{"formula": "Co4N", "sg": "Pm-3m", "xc": "PBEsol+DMFT", "maximum PM-phase persistent d-shell moment [Bohr magnetons]": 1.684, "highest instantaneous on-site magnetic moment of the d electrons [Bohr magnetons]": 1.899}
{"formula": "NiBi2F8", "sg": "C2/m", "case": "freestanding sheet, 1 ML", "xc": "PBEsol+DMFT", "remark": "not the ground state", "maximum PM-phase persistent d-shell moment [Bohr magnetons]": 1.939, "highest instantaneous on-site magnetic moment of the d electrons [Bohr magnetons]": 1.954}
{"formula": "CoNi6Sb", "sg": "P4/mmm", "xc": "PBEsol+DMFT", "maximum PM-phase persistent d-shell moment [Bohr magnetons]": 1.482, "highest instantaneous on-site magnetic moment of the d electrons [Bohr magnetons]": 1.821}
{"formula": "Zr2V3Mn", "sg": "R-3m", "case": "Hf substituting for Zr, 1 in 8", "xc": "PBEsol+DMFT", "maximum PM-phase persistent d-shell moment [Bohr magnetons]": 0.295, "highest instantaneous on-site magnetic moment of the d electrons [Bohr magnetons]": 1.996}
{"formula": "V2Co", "sg": "I4/mcm", "xc": "PBEsol+DMFT", "maximum PM-phase persistent d-shell moment [Bohr magnetons]": 0.234, "highest instantaneous on-site magnetic moment of the d electrons [Bohr magnetons]": 1.917, "mass enhancement factor": 1.320}
{"formula": "Ti6Ga2As", "sg": "P-62m", "case": "Li_Ga, 25% Li substitution", "xc": "PBEsol+DMFT", "maximum PM-phase persistent d-shell moment [Bohr magnetons]": 0.246, "highest instantaneous on-site magnetic moment of the d electrons [Bohr magnetons]": 1.681}
{"formula": "V3Mo5N8", "sg": "P-6m2", "xc": "PBEsol+DMFT", "maximum PM-phase persistent d-shell moment [Bohr magnetons]": 0.348, "highest instantaneous on-site magnetic moment of the d electrons [Bohr magnetons]": 1.774}
{"formula": "FePd9Ag2", "sg": "P4/mmm", "xc": "PBEsol+DMFT", "maximum PM-phase persistent d-shell moment [Bohr magnetons]": 3.117, "highest instantaneous on-site magnetic moment of the d electrons [Bohr magnetons]": 3.217}
{"formula": "FeF3", "sg": "I41/amd", "case": "Mn_Fe, 1-in-8 replacement", "xc": "PBEsol+DMFT", "maximum PM-phase persistent d-shell moment [Bohr magnetons]": 4.804, "highest instantaneous on-site magnetic moment of the d electrons [Bohr magnetons]": 4.823}
{"formula": "LiCa2RuO6", "sg": "P21/c", "case": "V_Ca×, cell size N_atoms = 40", "xc": "PBEsol+DMFT", "maximum PM-phase persistent d-shell moment [Bohr magnetons]": 0.417, "highest instantaneous on-site magnetic moment of the d electrons [Bohr magnetons]": 1.722}
{"formula": "Ba2NiAuAs2", "sg": "P-6m2", "xc": "PBEsol+DMFT", "maximum PM-phase persistent d-shell moment [Bohr magnetons]": 0.468, "highest instantaneous on-site magnetic moment of the d electrons [Bohr magnetons]": 1.004}
{"formula": "CaLa2CrO6", "sg": "R-3", "xc": "PBEsol+DMFT", "maximum PM-phase persistent d-shell moment [Bohr magnetons]": 1.950, "highest instantaneous on-site magnetic moment of the d electrons [Bohr magnetons]": 2.284}